First-principles data

triclinic C13H20ClGaN2O2 (space group P-1, No. 2) | r²SCAN+rVV10 shifted to the HSE06 gap | n at 589 nm along the indicatrix axis 51° from the crystallographic c axis 1.68 | refractive index at 589 nm in a direction 39° from the b axis 1.71 | refractive index at 589 nm in a direction 33° from the a axis 1.93
rhombohedral BiCuF6 (space group R-3, No. 148) | r2SCAN | elastic constant C11 37.9 GPa | elastic constant C12 -9.2 GPa | elastic constant C13 17.4 GPa | elastic constant C33 65.5 GPa | elastic constant C44 38.2 GPa | elastic constant C14 -17.1 GPa
Sr2MnRhO6 (space group I4/m) | r²SCAN+U | shortest Mn–O distance 1.90 Å | shortest Rh–O distance 1.99 Å | shortest Sr–O distance 2.55 Å
tetragonal Pd5AuAs (space group P4/mmm, No. 123) | r2SCAN | mean Bader effective charge QB of Pd -0.01 e | mean Bader effective charge QB of Au -0.22 e | mean Bader effective charge QB of As 0.29 e
tetragonal NiRhSn4 (space group I4/mcm, No. 140) | r2SCAN | EFG Vzz (Ni) -2.19 ×10²¹ V/m² | quadrupole asymmetry parameter for nickel 0.00 | Ni quadrupolar coupling magnitude 8.56 MHz | highest pure quadrupole resonance frequency of nickel 4.28 MHz | EFG Vzz (Rh) -0.72 ×10²¹ V/m² | quadrupole asymmetry parameter for rhodium 0.00
Pd4AgTe (space group P21/m) | r2SCAN | electronic DOS at the Fermi energy 0.46 per eV per atom
Ir8In (space group I4/mmm) | r2SCAN | plasma frequency 4.26 eV | r.m.s. Fermi speed 3.00 ×10⁵ m/s | bulk resistivity × electron mean free path 8.95 ×10⁻¹⁶ Ω m² | minimum plasma energy ħω_p 3.84 eV | largest principal plasma frequency 4.99 eV | resistivity–mean free path product along the best axis 6.78 ×10⁻¹⁶ Ω m²
Sr4Pd2Ga3 (space group C2/m) | r2SCAN | elastic constant C11 48.6 GPa | elastic constant C12 31.8 GPa | elastic constant C13 24.3 GPa | elastic constant C22 70.7 GPa | elastic constant C23 25.4 GPa | elastic constant C33 55.0 GPa
hexagonal Nb9PdAs7 (space group P-6, No. 174) | r2SCAN | shortest Pd–As distance 2.49 Å | shortest Nb–As distance 2.61 Å
monoclinic ZrTi5C6 (space group C2/m, No. 12) | r2SCAN | Zr 4d orbital occupancy per atom 2.9 | Ti 3d orbital occupancy per atom 2.7 | C 2p orbital occupancy per atom 3.3 | centre of gravity of the occupied C 2p states with respect to the Fermi energy -2.94 eV
monoclinic Nb2O3 (space group C2/c, No. 15) | r2SCAN | elastic constant C44 160 GPa | elastic constant C55 133 GPa | elastic constant C66 109 GPa | elastic constant C15 34.2 GPa | elastic constant C25 12.6 GPa | elastic constant C35 3.1 GPa
trigonal RbNaZrCl6 (space group P-31c, No. 163) | r²SCAN+rVV10 | VB1–VB2 splitting 0.00 eV